DFT results

r2SCAN+rVV10 run on monoclinic Cs1 Se1 Te1 Ti1 (space group #9) finished: maximum site-projected spin moment = 0.876 μ_B, E_mix (ref. CsTiTe2 and CsTiSe2, both C2/c) = 4.437 meV per atom
PBEsol run on tetragonal Ba2 N4 Ti1 Zr1 (space group #99), C_N defect (next to 1 Zr), 1 out of 16 finished: maximum site-projected spin moment = 0.288 μ_B